According to rev-vdW-DF2, 3R-S2Ta (under 1 GPa) has a DOS within ~0.2 eV of EF of 0.773 states/eV per atom and an average electron speed at the Fermi level of 2.657 10⁵ m/s.
Experiment gives O2Ta (P42/mnm) a density of 10 g/cm³ (tetragonal, 298 K) and a = 4.709, c = 3.065 Å (tetragonal). According to DFT (PBE), rutile O2Ta has a crystallographic density Dx of 9.843 g/cc, a nearest-neighbor distance averaged over all atoms of 2.026 Å, a unit-cell parameter a of 4.989 Å, a cell length c of 2.887 Å and a mean distance between the tantalum site and the 6 closest atoms of 2.064 Å.
According to DFT (PBE), CoNiSi2Ge2 [R-3m] (remark: doubtful: it includes the strain energy of another functional's geometry) has an E_f of -0.3 eV atom⁻¹.
According to PET-MAD-S 1.6 (machine-learned potential), orthorhombic ordered Ge0.25Si0.75O2 [Immm, #71] has a volume per atom of 8 Å³ per atom.
At the DFT (r2SCAN) level, cubic MoO2 [Fm-3m, #225] (remark: doubtful: it includes the strain energy of another functional's geometry) shows a total energy with respect to the rutile-type structure of 47.97 meV per atom.
At the MACE-MPA-0 (machine-learned potential) level, monoclinic ordered W0.125Mo0.875N [P2/m, #10] (+3% [100] uniaxial strain) shows an E_strain of 13.83 meV per atom and a uniaxial stress (tension positive) of 14.47 GPa.
Experiment gives Mg2GeO4 (phase not stated) a bulk modulus of 179 GPa. At the DFT (r2SCAN) level, Mg2GeO4 [P-3m1] shows an incompressibility of 120 GPa.
According to MACE-MPA-0 (machine-learned potential), trigonal ordered CdS0.5Se0.5 [P3m1, #156] has an elastic constant C44 of 11.96 GPa, a Poisson's ratio (Voigt–Reuss–Hill average) of 0.358, a longitudinal wave velocity of the polycrystalline aggregate of 3.561 km s⁻¹, a transverse elastic wave velocity in the polycrystal of 1.675 km s⁻¹ and an elastic-constant Debye temperature TD of 184.3 K.